Calculated properties

compound & space group & theory & computed minimum direct energy gap [eV] & theoretical density [g cm⁻³] \\
\hline
CsCaZrF7 & Cmcm & PBE0 & 9.23 & 3.84 \\